Within r2SCAN ΔSCF on r2SCAN+rVV10 geometries, an O atom (in CH3O3Zn; bonded to C, O and Zn) of the adsorbed product of the step O-ZnMe* + O3 → O-Zn(OOOMe)* (earlier: ZnMe2 binds at O-H and loses Me as CH4) on α-cristobalite SiO$_2$(101) surface with 4.9 single silanol groups per nm² (coverage 0.61 per nm²) (remark: not checked against measurements; the product may have lower forms; less sure, as electrons probably drifted into a level that the hole pulls down) is found to have an O 1s binding energy shift relative to O bonded to O in gas-phase O$_3$ of -1.97 eV and a ΔBE_final-state(O 1s) relative to O bonded to O in O$_3$(g) of -1.65 eV.

interstitial H near the interface of HfO2/SiO2 on Si(110) (1.8 Å into the amorphous SiO2 from interface 1, the upper (110) face of Si against SiO2, bonded to 1 O at charge +1, bonded to 1 Hf + 1 Si at charge -1, Fermi level at the VBM of Si, against H2 molecules) was studied in HISS (remark: one site in one model; the H stays a proton, with its electrons on the stack's own atoms; not checked against measurements), where its E^f (q = 0) equals 1.54 eV.

Within r2SCAN, an O atom (bonded to 2 In and 1 Ga; 2.62 Å from the defect) at an O vacancy holding one H (charge +1; as H on metal; the missing O was bonded to 1 In and 2 Ga; nearest metals Ga at 1.9 Å, In at 2.3 Å, Ga at 2.5 Å, Ga at 2.8 Å and Ga at 3.5 Å) in amorphous In-Ga-O with In:Ga = 1:2 (remark: not checked against measurements; a learned potential made the glass; without the cell's charged background, about 0.2 eV higher per unit of positive charge; with the core hole its sign may differ) is found to have an initial-state O 1s core-level shift (CLS) from the mean O binding energy in the defect-free film of -0.23 eV and an initial-state O 1s core-level binding energy shift relative to the same atom in the defect-free structure of 0.08 eV.

Within HSE06, vacant Ga site near the interface of pseudomorphic Al$_{0.25}$Ga$_{0.75}$N on GaN(0001) (4.2 Å into the Al0.25Ga0.75N from interface 1, the Ga face, (0001), of GaN against Al0.25Ga0.75N, at a site bonded to 4 N) (remark: one site in one model; a broken-symmetry spin state) is found to have a total spin magnetisation in charge state +1 of 0.00 μB, a d$_{min}$(N–N) across the vacancy, q = +1 of 3.58 Å and a Hirshfeld spin on the main spin-bearing atom, N, q = +1 of 0.75 μB.

Within HISS, an O vacancy near the interface of SiO$_2$ on Si$_{0.75}$Ge$_{0.25}$(110) strained to Si (3.5 Å into the amorphous SiO2 from interface 1, at a site bonded to 2 Si) (remark: one site in one model; shallow levels aren't counted) is found to have an equilibrium defect charge state across the full band gap of Si$_{0.75}$Ge$_{0.25}$ of 0.00 e.

The vacancy-gallium pair (V$_{\mathrm{O}}$–Ga$_{\mathrm{Sn}}$) in rutile tin dioxide (charge +2, spin 1/2, about Cs symmetry, nucleus: Sn with 6 O at 2.04 to 2.08 Å, 4.7 Å from the atom with the most spin) was studied in r2SCAN on HSE06 geometries, where its site spin magnetisation (Voronoi-cell integration) equals -0.001 electrons.

Within HISS, a regular Si-Si bond with added H and F near the interface of Si4O5N2 on Si(001) (1.0 Å into the Si from interface 1) (remark: one site in one model; one charge is only metastable; its rebonding leaves an atom further out short of a bond; the defect moves or rebonds away from this site; the same calculation in HSE06 missed its lab check) is found to have an E$_t$ − E$_v$ (+1/0), Si of -0.47 eV.

F-43m AlAs with [Si_As] = 1.4×10²¹ cm⁻³ (6.25% of As sites) (periodic array of neutral dopants, at the undoped r2SCAN lattice, no spin-orbit coupling) was studied in LAK on r2SCAN geometries (remark: the same calculation in HSE06 missed its lab check; the mass is rough, as the band is strongly mixed), where its m*$_{opt}$ (holes) equals 0.582 m0 and its ħω_p equals 1.80 eV.

Within PBEsol on HSE06 geometries, Al on Ge's site next to Si on Ge's site in alpha-quartz GeO2 (P3121) (charge 0, spin 1/2, about C1 symmetry, nucleus: O with 1 Ge at 1.82 Å and 1 Al at 1.87 Å, with the most spin) (remark: HSE06, which gave the structure, may spread the hole too far) is found to have a ¹⁷O isotropic hyperfine coupling constant of -19.2 MHz, an anisotropic ¹⁷O hyperfine coupling constant b (A∥ = a + 2b) of -80.5 MHz, a ¹⁷O quadrupole coupling constant of -6.35 MHz and a site spin magnetisation (Voronoi-cell integration) of 0.546 electrons.

Within ωB97M-V/SMD//B3LYP-D4, F⁻-mediated splitting of Si(OSiH$_3$)(OH)$_2$-OSiH$_3$ (SiO$_2$ model cluster) at its Si–O bond under aqueous conditions (4 further explicit waters, etchant at 1 mol/L, associative path) (remark: this method missed its lab check) is found to have a ΔG‡ at 25 °C (maximum rise in G from the reactants or any prior minimum) of 59.4 kJ/mol, a log₁₀(k$_{TST}$/s⁻¹) per bond (25 °C, [etchant] = 1 M) of 2.4 and a log10 k$_{Eyring}$ (second order, per bond, k in L mol⁻¹ s⁻¹, dilute limit, 25 °C) of 2.4.

Within PBEsol ΔSCF on r2SCAN+rVV10 geometries, an Al atom (in C4H10AlO; bonded to O and C, and to 2 O of the surface) of the adsorbed product of the step O-AlEt2* + H2O2 → O-AlEt(OEt)* + H2O (earlier: AlEt3 monomer binds at O-H and loses Et as C2H6) on hydroxylated α-Al2O3(0001), with 15.3 bridging OH per nm² (coverage 0.73 per nm²) (remark: its lab check passed, but had no case like this; the product may have lower forms) is found to have a XPS chemical shift of Al 2p3/2 from the substrate component of -0.01 eV.

Within DD-RSH-CAM, phosphorus replacing selenium in triclinic ordered GeSe$_{0.25}$S$_{0.75}$ (P$\bar{1}$, no. 2) (an ordered alloy) is found to have a shortest P–Ge separation, defect charge 0 of 2.38 Å, a displacement of P from the lattice site in charge state 0 of 0.13 Å, a shortest P–Ge separation, defect charge -1 of 2.44 Å and a displacement of P from the lattice site in charge state -1 of 0.07 Å.

Within DD-PBE0, Cl on O's site in amorphous Ga-Zn oxide (Ga:Zn = 1:2) (remark: a learned potential made the glass; not checked against measurements) is found to have a standard deviation over sites of the Fermi level, counted upwards from the conduction band minimum, at which the ion takes two electrons and parts into a neutral O vacancy and a distant ion (charge +1) of 0.21 eV.

Within r2SCAN on r2SCAN+rVV10 geometries, a surface O atom (bonded to H and Hf, and to Al of the adsorbate; level with the adsorbate-free surface's top heavy atom) beside the adsorbed product of the step O-H* + AlMe2(OiPr) → O-AlMe(OiPr)* + CH4 on hydroxylated ($\bar{1}$11) surface of monoclinic HfO$_2$ (2.3 terminal OH/nm², 2.3 bridging OH/nm², 2.3 H$_2$O/nm²) (coverage 0.76 per nm²) (remark: the product may have lower forms) is found to have an initial-state Bader charge of O (no core hole) of -1.45 e and a Bader charge on O in the core-hole state, including the charge of the hole of -0.90 e.

Within LDA, polar orthorhombic (Pca21) ZrO$_2$ with Sr on 3.12% of the cation sites and W on 3.12% of the cation sites (stress-free, one quasi-random Zr30SrWO64 cell, lowest unconstrained path found for polarization reversal in 32 formula units) (remark: not checked against measurements) is found to have a transition-state energy for polarization switching, relative to the initial polar state of 17.4 meV per formula unit.

The reaction La-O + H2S → La-SH + H-O of one molecule with one La-O bond in amorphous La2Si2O7 (at one 2.51 Å bond picked as typical, with the attacked La bonded to 8 O, and the leaving O to 1 Si and 3 La at angles of 103°, 106° and 118° to the bond) was studied in PBE0-D3(BJ) on r2SCAN+rVV10 geometries (remark: the same calculation in r2SCAN+rVV10 missed its lab check on reaction energies; a learned potential made the glass; other bonds change too; the search is unsure in glasses with a metal; the molecule splits at another bond first; the attacked bond doesn't fully break; counted from a lower form of the glass), where its E(product) − E(empty glass) − E(free molecule) equals 0.56 eV.

one Ca atom on free-standing monolayer 1T-HfS2 with one S vacancy in the upper face (where it lands from above) was studied in r2SCAN+rVV10 (remark: the spin state depends on the k-mesh), where its Hirshfeld atomic spin moment, Ca equals 0.03 μB and its net spin moment equals 2 μB.

Within ωB97M-V/C-PCM//B3LYP-D4, the aqueous cleavage of the In-O bond of [In(OH)3-OSi(OH)3]⁻ (a cluster model of a silicate of In) by H2O2 (keeping its O-O bond) (3 further explicit waters, etchant at 1 mol/L, a path on which the metal first binds the new group) (remark: this method missed its lab check; includes the metal's uptake of water; the metal may hold too few waters; forms with a further bridge, which can be much lower, were left out) is found to have a relative Gibbs energy of the post-reaction complex (25 °C, separated reactants as zero) of -3.3 kJ/mol.

Sulfur hopping between interstitial positions in hexagonal pentatitanium trisilicide (P6$_3$/mcm, no. 193) was studied in r2SCAN (remark: not checked against measurements; a lower path may have been missed), where its activation energy for migration along [001] neglecting zero-point energy equals 3.38 eV and its E$_m$ along [001] (with ZPE) equals 3.36 eV.

Within r2SCAN, a Zn atom (bonded to 4 O; 3.42 Å from the defect) at an O vacancy with one H 2.2 Å away (charge -1; as H on metal; the missing O was bonded to 2 In and 2 Ga; the metals nearest to the vacant site are In at 1.5 Å, Zn at 1.7 Å, In at 2.3 Å, Ga at 2.8 Å and Ga at 3.7 Å) in amorphous In-Ga-Zn oxide (In:Ga:Zn = 4:2:3) (remark: not checked against measurements; a learned potential made the glass; metals trap two of the electrons, and in HSE06 such forms are almost never as stable as charge +1; without the cell's charged background, about 0.2 eV higher per unit of positive charge; with the core hole its sign may differ) is found to have an initial-state Zn 1s core-level shift (CLS) from the mean Zn binding energy in the defect-free film of 0.16 eV and an initial-state Zn 1s core-level binding energy shift relative to the same atom in the defect-free structure of 0.21 eV.

Within r2SCAN+rVV10, a single F atom on free-standing monolayer 1H-WS$_2$ with two S vacancies, one per face, as close together as possible (remark: barely checked against measurements) is found to have an E$_b$ (most stable site, vs. free atom, positive when bound) of 4.16 eV, a deepest-site energy referenced to half the gas-phase F$_2$ energy, negative if favorable of -3.31 eV and an energy relative to an adatom on the pristine sheet, at its deepest site of -2.84 eV.

N_O defect near the interface between amorphous HfO$_2$ and the amorphous In$_3$GaZn$_2$O$_8$ beneath it (6.4 Å into the amorphous In3GaZn2O8 from interface 1, at a site bonded to 1 Ga + 2 In + 1 Zn, Fermi level at the VBM of amorphous In3GaZn2O8, against N2 molecules and O2 molecules) was studied in HSE06 (remark: one site in one model; includes a wider rearrangement of the stack; not checked against measurements), where its E^f (q = +3) equals -0.11 eV, its E^f (q = +2) equals 1.03 eV and its E^f (q = +1) equals 3.45 eV.

Within harmonic transition-state theory on r2SCAN+rVV10//rev-vdW-DF2, CH$_3$CH(CH$_3$)OH(ads) → CH$_3$CH(CH$_3$)O(ads) + H(ads) on Ir(111) at a CO precoverage of 7.8 nm⁻² (1.03 nm² cell) (remark: the same calculation in rev-vdW-DF2 missed its lab check on clean surfaces' barriers; the layer rearranges into a higher form than its reference, and a lower one may exist; may be too fast, as any rise to the separated fragments isn't counted) is found to have a log10 of the forward rate coefficient in s⁻¹ at 200 °C of 5.5, a log10 of the forward rate coefficient in s⁻¹ at 300 °C of 6.7 and a log10 of the forward rate coefficient in s⁻¹ at 400 °C of 7.6.

Within PBEsol (partly with r2SCAN force constants) + T-matrix and Boltzmann transport, lithium replacing indium in bixbyite indium oxide (C2-symmetric In site, charge +1, 1 unpaired electron, no free-carrier scattering, 1e20 defects/cm³) (remark: the same calculation in r2SCAN missed its lab check on dopants that give free carriers; the defect's scattering is probably a little low; leaves out scattering by the defect's spin or reorientation) is found to have a κ$_L$ at 200 K of 12.9 W m-1 K-1, a κ$_L$ at 400 K of 7.07 W m-1 K-1 and a κ$_L$ at 600 K of 5.11 W m-1 K-1.